DFT results

With PET-MAD-S 1.6 (machine-learned potential), we obtain for ZrSiC2 (space group Cm) (-3% uniaxial strain along [001]) a volume of 12.0 Å3/atom.
Calculations on Zn2SnGeO6 (space group R3) (+1.5% biaxial strain in the (0001) plane) with DFT-LDA yield a calculated Eg (direct) of 1.006 eV.
With DFT (PBEsol), we obtain for sulvanite copper niobium sulfide (space group P-43m) (-1% uniaxial strain along [001]) a CBM effective mass of 1.16 m_e.
With DFT (PBE), we obtain for Ti4ZnPbC2 (space group P-6m2) a calculated density of 6.817 g/cc, an average distance from each atom to its closest neighbor of 2.341 angstrom, an a-axis lattice constant of 3.149 angstrom, a lattice parameter c of 13.85 angstrom and an average distance from the Pb site to its 6 nearest neighbors of 3.048 angstrom.
Calculations on silicon dioxide (SiO2) (space group P6422) (-2.4% biaxial strain in the (11-20) plane) with non-SCC DFTB (tight binding) yield a strain-induced change in total energy of 10.02 meV per atom and a mean in-plane stress σ∥ (positive = tensile) of -5.104 GPa.
With non-SCC DFTB+LJ (tight binding), we obtain for boron nitride (BN) (space group Fmm2) (remark: doubtful: it includes the strain energy of another functional's geometry) a ΔE relative to P63/mmc of 3.21 meV per atom.
With PBE0@PBE, we obtain for GaAlSb2 (space group Cm) (+0.8% uniaxial strain along [001]) a calculated Eg (direct) of 1.552 eV.
Calculations on ordered AlP0.75As0.25 (space group Cm) with DFT (PBEsol) (remark: without LO-TO splitting) yield a top zone-centre optical mode of 430 1/cm.
With DFT (PBE), we obtain for AlN (space group Fm-3m) a static relative permittivity of 18.7. Experimentally, AlN (P63mc) has a static permittivity of 9.
Calculations on AuInSeTe (space group R3m) with MACE-MPA-0 (machine-learned potential) yield a volume of 32.9 Å3/atom.
Calculations on AgCuMn2Sb2 (space group P-4m2) with DFT (PBEsol) yield a calculated density of 8.255 g/cc, an average distance from each atom to its closest neighbor of 2.699 angstrom, an a-axis lattice constant of 3.950 angstrom, a lattice parameter c of 6.767 angstrom and an average Sb-site bond length (first coordination sphere) of 2.652 angstrom.
Calculations on BaCdBiF (space group P4/nmm) (+2% uniaxial strain along [001]) with DFT (PBE) yield a min. optical phonon freq. at Γ (imag. as negative) of 28.45 1/cm.